Calculated properties

1. monoclinic C10S2Cl6 in #7: r2SCAN+rVV10 mean atomic volume 17 Å³/atom
2. monoclinic PdGa3Sn in #11: r2SCAN mean atomic volume 19 Å³/atom
3. tetragonal MgMnRh2 in #123: r2SCAN mean atomic volume 14 Å³/atom
4. orthorhombic LuTeBr in #59: r2SCAN+rVV10 mean atomic volume 33 Å³/atom